Calculated properties

At the GGA-PBEsol level, Hg5SSeTe3 (R3m) (+2% uniaxial strain along [0001]) (remark: without LO-TO splitting) shows a highest phonon wavenumber at q = 0 (without LO–TO splitting) of 238 1/cm.
At the MS-B86bl level, orthorhombic SrCu3Ag2 (Imm2) shows a calculated band gap E_g of 0.00 eV.
According to GGA-PBEsol, hexagonal SiSn (P-6m2) ((0001)-plane biaxial strain: -0.8%) (remark: doubtful: the gap is so narrow that the bands may be crossed or inverted) has a calculated minimum vertical band gap of 0.192 eV.
According to MACE-MPA-0 (machine-learned potential), LaHf2NbO8 (I-4) has a mean atomic volume of 12.6 Å³ per atom.
At the GGA-PBEsol level, cubic Zn4PbGeO8 (F-43m) shows a bulk elastic modulus of 161 GPa.
According to PET-MAD-S 1.6 (machine-learned potential), tetragonal V2AgCu (P4mm) has a bulk elastic modulus of 148 GPa.
According to DFT-LDA, tetragonal BaMn2SbAs (I4mm) (remark: not the ground state) has a density of states N(E) averaged over approximately E_F ± 0.2 eV of 0.804 states/eV per atom, a DOS spin polarization near E_F of -16.22 % and a maximum atom-resolved spin moment of 1.887 μ_B.
At the MN12-L level, trigonal Be3Cd3Se2Te4 (P3m1) shows an electron effective mass m* of 0.16 mₑ.
According to r²SCAN+rVV10, orthorhombic Mo2RuNi (Pmmm) has a calculated band gap E_g of 0.00 eV.
According to HSE06 hybrid DFT, rhombohedral WRu3C4 (R3m) has a calculated band gap E_g of 0.00 eV.
At the PET-OMat-S (machine-learned potential) level, rhombohedral Sr2PdZn (R3m) shows a formation energy from the elements of -0.47 eV per atom.
At the HSE06 hybrid DFT level, orthorhombic SnS2 (Pnnm) (cell parameters taken from PbS2) shows a calculated minimum vertical band gap of 1.152 eV. Experiment gives unstrained SnS2 (CdI2 type (C6), P-3m1) a smallest direct gap of 2.88 eV (direct transition, optical absorption).
At the r2SCAN meta-GGA level, monoclinic Ta3MoW2B6 (C2) shows a formation energy from the elements of -0.67 eV per atom.
At the r²SCAN+D3(BJ) level, ZrSn3S7Se (P3m1) (remark: without LO-TO splitting) shows a highest phonon wavenumber at q = 0 (without LO–TO splitting) of 357 1/cm.
At the r²SCAN+SOC level, Cs2MoF5 (P4/mmm) (-1.5% biaxial strain in the (001) plane) (remark: not the ground state) shows a maximum atom-resolved spin moment of 2.558 μ_B and a largest orbital moment magnitude on any atom of 0.059 μ_B.
At the r2SCAN meta-GGA level, Li2SnGeTe4 (Fmm2) shows a frequency of the lowest Γ-point optical mode (negative values denote imaginary frequencies) of 36.74 1/cm.